1. V_O–2H complex near the Si4O5N2/Si(001) interface, 4.7 Å deep in a-Si4O5N2, measured from interface 1: HISS (remark: one site in one model; the defect moves or rebonds away from this site; its rebonding leaves an atom further out short of a bond; its depth differs with its charge; not checked against measurements) binding energy of 2 H atoms with respect to free atoms, positive for bound, Fermi level at the Si valence-band edge 6.82 eV, binding energy relative to 2 free H atoms (positive if bound), Fermi level at mid-gap of Si 7.53 eV
2. defect complex V_O + 2 H near the heterointerface of an amorphous Al2O3 film on amorphous SiO2, 0.5 Å deep in a-SiO2, measured from interface 1: HISS (remark: one site in one model; a lower state of another sort isn't counted; the passivant doesn't stay bonded at the defect; includes a wider rearrangement of the stack; an unsure charge correction; not checked against measurements) energy required to remove 2 H as free atoms, with E_F at the VBM of amorphous Al2O3 11.30 eV
3. V_O–2H complex near the o-HfO2(100)/a-SiO2 interface, d = 0.7 Å from interface 1, in the o-HfO2 region: HSE (remark: one site in one model; a lower state of another sort isn't counted; not checked against measurements) energy required to remove 2 H as free atoms, with the charge staying at +2 5.27 eV, binding energy (positive if bound) relative to 2 free H atoms (Fermi level at mid-gap of orthorhombic HfO2) 5.27 eV
4. defect complex V_O + 2 H near the heterointerface of an amorphous La2O3 film on amorphous SiO2, 0.5 Å deep in a-La2O3, measured from interface 1: HSE (remark: one site in one model; a nearby site is lower; a lower state of another sort isn't counted; includes a wider rearrangement of the stack; a lower structure may be missing; not checked against measurements) energy required to remove 2 H as free atoms, with the charge staying at +2 6.10 eV
5. a Si vacancy with added 2 H near the interface of pseudomorphic Si0.75Ge0.25 on Si(001), 3.4 Å into the Si0.75Ge0.25 from interface 1: HSE (remark: one site in one model; a nearby site is lower; a lower state of another sort isn't counted; not checked against measurements) energy required to remove 2 H as free atoms, with the charge staying at 0 6.00 eV, energy required to remove 2 H as free atoms, with the charge staying at -1 5.89 eV, binding energy relative to 2 atomic H (positive if bound), E_F = 0 at the Si0.75Ge0.25 VBM 6.00 eV
6. Si vacancy with added 2 H near the interface of pseudomorphic Si0.5Ge0.5 on Si(001), z = 3.4 Å into Si, with z = 0 at interface 1: HSE (remark: one site in one model; the defect moves or rebonds away from this site; not checked against measurements) energy required to remove 2 H as free atoms, with the charge staying at -1 5.92 eV